First-principles data

crystal & space group & case & functional & result \\
\hline
MgIrGe & P4/nmm & - & HSE12 & theoretical VBM–CBM gap 0.00 eV \\
ZnPSeS2 & C2/m & sheet, 1 layer & PET-OMAD-S+D3(BJ) (machine-learned potential) & cleavage energy Ecl 0.48 J m-2 \\
monoclinic AuNiSn4 & P21/c & - & PBEsol & mean atomic volume 22.5 Å³/atom \\
orthorhombic Mg5Sc3 & Cmmm & Nb replacing Sc (Nb_Sc) (14-fold site), 1 in every 12 substituted & PBEsol & density of states N(E) averaged over approximately EF ± 0.4 eV 0.864 states/eV per atom \\
monoclinic GaIn7Se4Te4 & Pm & - & HSE06+D3(BJ) & incompressibility 31 GPa \\
tetragonal Al2Cu9Ga & P4/mmm & Si replacing Al (Si_Al), 1 in every 8 substituted & r²SCAN & unit cell dimension a 3.656 angstrom; cell length c 10.82 angstrom; average nearest-neighbor distance at the 12-coordinate dopant site 2.545 angstrom; atomic volume change ΔΩ/Ω0 -0.364 % \\
orthorhombic Ni2SbSn & Pbcm & (010)-oriented surface, 10.2 Å thick & HSE06 & theoretical VBM–CBM gap 0.00 eV \\
orthorhombic MoPd2 & Cmcm & (100)-oriented surface, 16.4 Å thick & HSE06 & electron work function 4.98 eV \\